First-principles data

Formula	System	Theory	Remark	Result
amorphous O₀.₅₇₁₄In₀.₁₄₂₉Ga₀.₁₄₂₉Zn₀.₁₄₂₉	substitutional yttrium impurity at the indium site (Y_In)	HSE	this method missed its lab check; a learned potential made the glass	σ of the vertical level E − EV over sites, q = +1 → 0 0.38 eV
amorphous O₀.₄₅₄₅Hf₀.₁₈₁₈Si₀.₁₈₁₈N₀.₁₈₁₈	antisite silicon on the oxygen site (Si_O)	HSE	this method missed its lab check in oxides; a learned potential made the glass; only 2 of 6 sites gave a value	σ of the vertical level E − EV over sites, q = 0 → -1 0.30 eV
amorphous O₀.₆₆₆₇Zr₀.₃₃₃₃	interstitial ruthenium atom (Ruᵢ)	HSE	this method missed its lab check; a learned potential made the glass	σ of the vertical level E − EV over sites, q = +1 → 0 0.42 eV; σ of the vertical level E − EV over sites, q = 0 → +1 0.18 eV
amorphous HfO2	Se on Hf's site	HSE	this method missed its lab check; a learned potential made the glass; only 2 of 5 sites gave a value	σ of the vertical level E − EV over sites, q = +1 → +2 0.45 eV; σ of the vertical level E − EV over sites, q = 0 → -1 0.11 eV